First-principles data

crystal & symmetry & theory & shortest distance from Si to its first shell of neighbours [Å] & longest distance from Si to its first shell of neighbours [Å] \\
\hline
Ge1 N2 O1 Si1 & Cm & DFT-LDA & 1.625 & 1.731 \\
ordered NiGe$_{0.125}$Si$_{0.875}$ & Pm & GGA-PBE & 2.285 & 2.728 \\
Zr3TiSi4 & Pm & r²SCAN & 2.435 & 2.949 \\
Ni1 Pd4 Si8 Ti3 & Pm & GGA-PBE & 2.349 & 3.000 \\
Mo1 Si6 W2 & C2/m & r²SCAN & 2.575 & 2.632 \\
C1 Ge3 Si3 Sn1 & Cm & GGA-PBEsol & 1.901 & 2.586 \\
Co1 Ir1 Ni2 Si4 & Pm & GGA-PBEsol & 2.246 & 2.703 \\
Co2 Ge1 Ni2 Si3 & Pm & GGA-PBEsol & 2.239 & 2.669 \\
Ni3 Pt1 Si4 Ti4 & Pm & r²SCAN & 2.263 & 2.687 \\
Nb1 Si8 Ta1 Ti2 & Cm & GGA-PBEsol & 2.412 & 2.770 \\
ordered Ge$_{1.5}$Si$_{1.5}$N$_{4}$ & Pm & GGA-PBE & 1.744 & 1.786 \\
ordered Sn$_{0.5}$Si$_{0.5}$O$_{2}$ & P2 & GGA-PBEsol & 1.625 & 1.651 \\
silica & C2 & GGA-PBE & 1.616 & 1.652 \\
ordered Si$_{0.5}$Sn$_{0.5}$ & Cm & GGA-PBEsol & 2.357 & 2.694 \\
Ge2 Ni3 Pd1 Si2 & Pm & GGA-PBE & 2.324 & 2.866 \\
ordered NiGe$_{0.5}$Si$_{0.5}$ & P2$_{1}$/m & GGA-PBEsol & 2.263 & 2.385 \\